According to HSE06 on r²SCAN geometries, an O atom (bonded to 1 In and 2 Ga at 1.83 to 2.24 Å) in amorphous In-Ga-Zn oxide (In:Ga:Zn = 2:3:1) (defect-free, quenched sample 5) (remark: such values missed their lab check; a learned potential made the glass) has a ¹⁷O quadrupole coupling constant (C_Q) of 4.00 MHz.
According to HSE06 on r²SCAN geometries, an O atom (bonded to 3 Ga; 2.96 Å from the defect) at interstitial H (charge -1; as a hydroxyl; nearest metals Ga at 2.3 Å, Ga at 2.5 Å, Ga at 2.7 Å, Ga at 2.8 Å and Ga at 3.0 Å) in Ga$_2$O$_3$ with an amorphous structure (remark: such values missed their lab check; a learned potential made the glass; metals trap two of the electrons; includes a lasting rearrangement of the glass) has a ¹⁷O quadrupole coupling constant (C_Q) of 5.73 MHz.
At the LAK on r²SCAN geometries level, an O atom (bonded to 3 Ga; 2.61 Å from the defect) at interstitial H (charge -1; as H on metal; nearest metals Ga at 1.6 Å, In at 2.0 Å, In at 3.3 Å, Ga at 3.4 Å and Ga at 3.5 Å) in indium gallium oxide (amorphous, 1 In per 5 Ga) (remark: such values missed their lab check; a learned potential made the glass; usually not the lowest form at this charge) shows a ¹⁷O quadrupole coupling constant (C_Q) of 4.82 MHz.
At the r²SCAN level, an O atom (bonded to 3 In and 1 Ga; 3.73 Å from the defect) at interstitial H (charge -1; as a hydroxyl; nearest metals Ga at 2.4 Å, Ga at 2.6 Å, Ga at 2.6 Å, In at 2.7 Å and In at 3.4 Å) in indium gallium oxide (amorphous, 1 In per 1 Ga) (remark: such values missed their lab check; a learned potential made the glass; metals trap two of the electrons, and in HSE06 such forms are almost never as stable as charge +1) shows a ¹⁷O quadrupole coupling constant (C_Q) of -2.10 MHz and a quadrupole asymmetry parameter η of 0.10.